Computed values

compound, case, method, remark, isotropic ¹¹⁵In HFCC [MHz], principal ¹¹⁵In hyperfine coupling constant of least magnitude [MHz], principal ¹¹⁵In hyperfine coupling constant of intermediate magnitude [MHz], largest-magnitude principal value of the ¹¹⁵In hyperfine tensor [MHz]
amorphous InGaZnO4 of low density (5.53 g/cm³), "In atom (neighbours O at 2.07, 2.10, 2.11, 2.16, 2.20 and 2.48 Å; nearest metal Ga at 3.00 Å; 4.68 Å from the defect) at interstitial H (charge 0; as H on metal; nearest metals Zn at 1.8 Å, In at 2.4 Å, Zn at 2.5 Å, In at 2.9 Å and Ga at 3.2 Å)", HSE06 on r2SCAN geometries, a learned potential made the glass; this method's Ga and In couplings were 30 to 70% too small in two measured radicals; the isotropic part lacks core polarization; this form is never the stable one in HSE06, 11.0, 5.8, 6.2, 21.1